First-principles data

When the Σ25 (430)[001] symmetric tilt grain boundary in diamond-cubic Ge is calculated with hybrid DFT (HSE06) (remark: not checked against measurements; may depend on the cell's size), the work of separation is 1.76 J/m².
When the Σ11 (441)/(-2-25)[1-10] asymmetric tilt grain boundary in bcc Mo is calculated with RPBE (remark: not checked against measurements), the work of separation is 3.70 J/m².
We ran RPBE on the Σ27 (115)[1-10] symmetric tilt grain boundary in fcc Ir (remark: not checked against measurements) and found that its work of separation is 3.81 J/m².
When the Σ5(430)/(100)[001] asymmetric tilt GB in fcc Au is calculated with RPBE (remark: not checked against measurements), the work of separation is 0.94 J/m².
We ran RPBE on the fcc Cu(111) / 3 B atoms per nm² / fcc Cu(111) junction (listed from the bottom up, close-packed rows parallel, the two leads aligned) (remark: the same calculation in r2SCAN missed its lab check; an idealized interface) and found that its work of separation (at the weakest cut) is 2.17 J/m².
We ran RPBE on the (013) twin boundary of NiSi in its MnP-type structure (remark: not checked against measurements; the work of separation may be too high; may not be converged) and found that its work of separation is 2.56 J/m².
We ran RPBE on the symmetric Σ17 [1-10] tilt boundary on (334) in RuAl with the CsCl structure (remark: not checked against measurements) and found that its work of separation is 3.47 J/m².
When the fcc Rh(111) junction with an S areal density of 7.1 × 10¹⁸ m⁻² between the two Rh leads (listed bottom first, close-packed rows parallel across the junction, the two leads twinned) is calculated with DFT (r2SCAN) (remark: this method missed its lab check; an idealized interface; the parted faces rebuild; it has moments that may be an artifact), the work of separation (at the weakest cut) is 2.45 J/m².